DFT results

GGA-PBEsol run on Ru₂Co₃Ag in P4/mmm (remark: doubtful) finished: elastic constant C13 = 159.3 GPa, elastic constant C33 = 322.5 GPa, elastic constant C44 = 137.4 GPa, largest spin moment on one atom = 0.598 μB, Poisson's ratio (Hill average) = 0.260, longitudinal speed of sound in a polycrystal = 5.873 km/s
r2SCAN0 run on Ga₄N₃P in Pm, at the lattice parameters of Al₄N₃P finished: computed band gap = 1.63 eV
HSE run on Y₃PdZn₂ in P4/mmm finished: elastic constant C33 = 101.8 GPa, elastic constant C44 = 36.86 GPa, Poisson's ratio (Hill average) = 0.280, longitudinal speed of sound in a polycrystal = 4.332 km/s, transverse speed of sound in a polycrystal = 2.396 km/s, elastic Debye temperature = 281.3 K
r²SCAN run on hexagonal CsMgCl₃ in P6₃/mmc (remark: without LO-TO splitting) finished: highest zone-center phonon frequency = 382 cm-1
GGA-PBEsol run on IrSnTe in P2₁/c, -4.5% (001) biaxial strain, out-of-plane dimension fixed finished: mean in-plane stress, positive in tension = -17.43 GPa
PET-OMat-S (machine-learned potential) run on AgCu2Ti in I-4m2 (remark: without LO-TO splitting) finished: highest zone-center phonon frequency = 242 cm-1
r2SCAN+rVV10 run on Fe5NiGa2 in I4/mmm, -2% biaxial strain in the (100) plane finished: net magnetic moment = 1.55 μB/atom
PET-OMAD-S (machine-learned potential) run on Pt₃Pd₂Cu in P3̄m1 finished: lowest optical phonon at the zone centre (negative if imaginary) = 38.28 cm⁻¹